DFT results

| Crystal | Symmetry | Case | Functional | Remark | Result | experimental value |
|---|---|---|---|---|---|---|
| CdCl2 | R-3m | - | SCAN | doubtful: it includes the strain energy of another functional's geometry | formation energy -1.36 eV/atom | formation enthalpy -389 kJ/mol (298 K) |
| BaCdSbF | P4/nmm, no. 129 | (100) face, slab thickness = 7.0 Å | HSE06@PBE | - | ionization energy 3.54 eV | - |
| MgGe2O5 | Pc, no. 7 | - | HSE06@PBE | - | calculated widest gap near the Fermi level 3.547 eV; calculated gap between filled and empty levels 3.547 eV | - |
| Mg3PbO4 | I4mm, no. 107 | - | DFT (LDA) | - | mean electron effective mass 0.93 m_e | - |
| LaNbO4 | I4_1/a, no. 88 | neutral missing O atom, 24-atom host supercell, chemical potentials taken from the elemental phases | SevenNet-l3i5 (machine-learned potential) | - | formation energy 6.11 eV | - |
| SbVTe4 | Pmn21 | - | PET-OMAD-S (machine-learned potential) | - | formation energy -0.05 eV/atom | - |
| LaCu2Ge2 | I4/mmm, no. 139 | - | DFT-PBE | - | density of states within about 0.2 eV of the Fermi level 0.268 states/eV per atom | - |
| WTiMo2Te8 | Cm, no. 8 | Bi dopant on a Te site (site 2 of 4), 1 of 16 replaced | DFT-r2SCAN | doubtful: the average over energy may be far from the value at the Fermi level itself, and can even change the other way | density of states within about 0.4 eV of the Fermi level 0.373 states/eV per atom | - |
| Pt3Al7 | Im-3m, no. 229 | - | DFT-PBE | doubtful: the k-mesh, or the interpolation on it, may be too coarse | density of states within about 0.4 eV of the Fermi level 0.255 states/eV per atom | - |
| Sn2PbSi3Ge6 | Cm, no. 8 | - | DFT-PBEsol | - | density of states within about 0.4 eV of the Fermi level 0.085 states/eV per atom; energy of mixing from SnSiGe2 and PbSiGe2 in the Cm structure 3.007 meV/atom | - |
| GaBN2 | R3m, no. 160 | (11-20) face, slab thickness = 7.2 Å | DFT-PBEsol | - | mean distance to the nearest neighbour 1.605 Å; distance between the film's outermost nuclei 6.153 Å; shortest distance between two atoms 1.462 Å | - |
| Cd3HgTe4 | Cm | - | DFT-PBEsol | - | lattice constant a 17.04 Å; lattice constant b 4.606 Å; lattice constant c 7.948 Å; density 6.309 g/cm³; mean distance to the nearest neighbour 2.816 Å; β of the conventional cell 117.8 ° | - |